a learned potential, on a structure that the potential relaxed and DFT didn't predicts that AlCo2Si in P63/mmc has a volume by a learned potential, on a structure that it relaxed and DFT didn't of 12.00 Å³ per atom, a formation energy by a learned potential, on a structure that it relaxed and DFT didn't of -0.400 eV per atom and an energy above rivals by a learned potential, on a structure that it relaxed and DFT didn't of 178 meV per atom.

a learned potential, on a structure that the potential relaxed and DFT didn't predicts that PbY in Cmcm has a volume by a learned potential, on a structure that it relaxed and DFT didn't of 27.98 Å³ per atom, a formation energy by a learned potential, on a structure that it relaxed and DFT didn't of -0.660 eV per atom and an energy above rivals by a learned potential, on a structure that it relaxed and DFT didn't of 20 meV per atom.

a learned potential, on a structure that the potential relaxed and DFT didn't gives Mn2PrAs3O12 in P2 a volume by a learned potential, on a structure that it relaxed and DFT didn't of 11.10 Å³ per atom, a formation energy by a learned potential, on a structure that it relaxed and DFT didn't of -2.022 eV per atom and an energy above rivals by a learned potential, on a structure that it relaxed and DFT didn't of 38 meV per atom.

a learned potential, on a structure that the potential relaxed and DFT didn't gives Ho5Ni3B in C2/m a volume by a learned potential, on a structure that it relaxed and DFT didn't of 19.93 Å³ per atom, a formation energy by a learned potential, on a structure that it relaxed and DFT didn't of -0.320 eV per atom and an energy above rivals by a learned potential, on a structure that it relaxed and DFT didn't of 96 meV per atom.

a learned potential, on a structure that the potential relaxed and DFT didn't predicts that KCuFe2S4 in Cm has a volume by a learned potential, on a structure that it relaxed and DFT didn't of 24.84 Å³ per atom, a formation energy by a learned potential, on a structure that it relaxed and DFT didn't of -0.617 eV per atom and an energy above rivals by a learned potential, on a structure that it relaxed and DFT didn't of 114 meV per atom.

a learned potential, on a structure that the potential relaxed and DFT didn't predicts that CoLu2O4 in Fd-3m has a volume by a learned potential, on a structure that it relaxed and DFT didn't of 13.43 Å³ per atom, a formation energy by a learned potential, on a structure that it relaxed and DFT didn't of -3.083 eV per atom and an energy above rivals by a learned potential, on a structure that it relaxed and DFT didn't of 130 meV per atom.

a learned potential, on a structure that the potential relaxed and DFT didn't predicts that Ga4OsHo2Ge2 in I4/mmm has a volume by a learned potential, on a structure that it relaxed and DFT didn't of 18.19 Å³ per atom, a formation energy by a learned potential, on a structure that it relaxed and DFT didn't of -0.491 eV per atom and an energy above rivals by a learned potential, on a structure that it relaxed and DFT didn't of 92 meV per atom.

a learned potential, on a structure that the potential relaxed and DFT didn't gives Hg2NiMn2 in I4/mmm a volume by a learned potential, on a structure that it relaxed and DFT didn't of 16.43 Å³ per atom, a formation energy by a learned potential, on a structure that it relaxed and DFT didn't of -0.062 eV per atom and an energy above rivals by a learned potential, on a structure that it relaxed and DFT didn't of 25 meV per atom.

a learned potential, on a structure that the potential relaxed and DFT didn't predicts that In3S5 in P-1 has a volume by a learned potential, on a structure that it relaxed and DFT didn't of 23.01 Å³ per atom, a formation energy by a learned potential, on a structure that it relaxed and DFT didn't of -0.639 eV per atom and an energy above rivals by a learned potential, on a structure that it relaxed and DFT didn't of 65 meV per atom.

a learned potential, on a structure that the potential relaxed and DFT didn't gives Cs3AlO3 in P21/c a volume by a learned potential, on a structure that it relaxed and DFT didn't of 22.37 Å³ per atom, a formation energy by a learned potential, on a structure that it relaxed and DFT didn't of -2.194 eV per atom and an energy above rivals by a learned potential, on a structure that it relaxed and DFT didn't of -11 meV per atom.

a learned potential, on a structure that the potential relaxed and DFT didn't gives In5Pd6 in P3m1 a volume by a learned potential, on a structure that it relaxed and DFT didn't of 17.62 Å³ per atom, a formation energy by a learned potential, on a structure that it relaxed and DFT didn't of -0.575 eV per atom and an energy above rivals by a learned potential, on a structure that it relaxed and DFT didn't of 59 meV per atom.

a learned potential, on a structure that the potential relaxed and DFT didn't predicts that NiMgLa3SrO8 in Amm2 has a volume by a learned potential, on a structure that it relaxed and DFT didn't of 13.03 Å³ per atom, a formation energy by a learned potential, on a structure that it relaxed and DFT didn't of -3.146 eV per atom and an energy above rivals by a learned potential, on a structure that it relaxed and DFT didn't of -11 meV per atom.

a learned potential, on a structure that the potential relaxed and DFT didn't gives SnLi6Si in Cm a volume by a learned potential, on a structure that it relaxed and DFT didn't of 16.04 Å³ per atom, a formation energy by a learned potential, on a structure that it relaxed and DFT didn't of -0.303 eV per atom and an energy above rivals by a learned potential, on a structure that it relaxed and DFT didn't of 53 meV per atom.

a learned potential, on a structure that the potential relaxed and DFT didn't gives Ca2BaF6 in Immm a volume by a learned potential, on a structure that it relaxed and DFT didn't of 15.31 Å³ per atom, a formation energy by a learned potential, on a structure that it relaxed and DFT didn't of -4.190 eV per atom and an energy above rivals by a learned potential, on a structure that it relaxed and DFT didn't of 53 meV per atom.

a learned potential, on a structure that the potential relaxed and DFT didn't gives Ti5As6 in P2/m a volume by a learned potential, on a structure that it relaxed and DFT didn't of 18.27 Å³ per atom, a formation energy by a learned potential, on a structure that it relaxed and DFT didn't of -0.816 eV per atom and an energy above rivals by a learned potential, on a structure that it relaxed and DFT didn't of 86 meV per atom.

a learned potential, on a structure that the potential relaxed and DFT didn't predicts that BeYB2 in P63/mmc has a volume by a learned potential, on a structure that it relaxed and DFT didn't of 11.98 Å³ per atom, a formation energy by a learned potential, on a structure that it relaxed and DFT didn't of -0.166 eV per atom and an energy above rivals by a learned potential, on a structure that it relaxed and DFT didn't of 364 meV per atom.